| Compound | Symmetry | System | Theory | Remark | Result |
|---|---|---|---|---|---|
| beta-Si3N4 | - | Ti_Si-Mg_Si pair, overall spin moment 0 μB when the defect charge is 0, 1 μB when it is -1, metastable arrangement when it is -1 | DD-r²SCAN | such values missed their lab check | vertical luminescence energy for conduction-band electron capture, initial defect charge 0 2.21 eV; vertical optical transition energy for hole ionization at q = 0 4.74 eV |
| 3C-SiC | F-43m | W_Si, spin magnetic moments of 1 and 2 μB in charge states +1 and 0, respectively | DFT-HSE06 | such energies were too low in their lab check | vertical luminescence energy for conduction-band electron capture, initial defect charge +1 0.16 eV; vertical photoionization energy for electron emission from charge state 0 0.78 eV; E_em for hole capture at q = 0 (vertical, if radiative) 1.45 eV; vertical optical transition energy for hole ionization at q = +1 2.07 eV |
| monoclinic HfO2 | P21/c | In on Hf's site next to interstitial H, net spin 1 μB at charge -1 and 0 μB at charge -2, in a metastable form at charge -2 | DFT-r2SCAN | one charge is never the lowest (negative U); the pair isn't bound at some charges; one charge would lose its carrier to a band; the host also self-traps holes; such energies were too low in their lab check | E_em for hole capture at q = -2 (vertical, if radiative) 4.31 eV |
| bixbyite In2O3 | - | V_In-Ga_In pair, 6-fold O-coordinated In site (mean distance 2.19 Å) and 6-fold O-coordinated In site (mean distance 2.19 Å), total magnetic moment 1 μB for q = -2 and 0 μB for q = -3, metastable configuration for q = -3 | DFT-HSE06 | one charge is never the lowest (negative U); the host also self-traps holes; such energies were too low in their lab check | E_em for hole capture at q = -3 (vertical, if radiative) 1.04 eV |
| beta-Ga2O3 | C2/m | N on O's site next to a vacancy of O, on the O site with 4 Ga neighbours at a mean 2.01 Å and the O site with 3 Ga neighbours at a mean 1.87 Å, net spin 1 μB at charge 0 and 0 μB at charge -1, in a metastable form at charge 0 | DD-r²SCAN | one charge is never the lowest (negative U); the host also self-traps holes; such values missed their lab check | E_em for hole capture at q = -1 (vertical, if radiative) 1.76 eV; vertical optical transition energy for hole ionization at q = 0 4.58 eV |
| anatase TiO2 | I41/amd | Mg on Ti's site, net spin 2 μB at charge +2 and 1 μB at charge +1 | HISS | the same atoms are lower as another defect; such values missed their lab check | vertical luminescence energy for conduction-band electron capture, initial defect charge +2 1.69 eV |
| m-ZrO2 | - | C_O, O sublattice position coordinated by 3 Zr atoms, mean separation 2.09 Å, total spin magnetization 1 μB (charge state +5), 0 μB (charge state +4), metastable state of the +4 defect | HISS | it has rearranged away from the named sites; one charge is never the lowest (negative U); the host also self-traps holes; such values missed their lab check | E_em for hole capture at q = +4 (vertical, if radiative) 1.36 eV; vertical optical transition energy for hole ionization at q = +5 5.13 eV |
| CuAu-type InGaAs2 | - | As_Ga, spin magnetic moments of 0 and 1 μB in charge states +2 and +1, respectively | HISS | such values missed their lab check | vertical luminescence energy for conduction-band electron capture, initial defect charge +2 0.31 eV; vertical photoionization energy for electron emission from charge state +1 0.69 eV; E_em for hole capture at q = +1 (vertical, if radiative) 0.25 eV; vertical optical transition energy for hole ionization at q = +2 0.64 eV |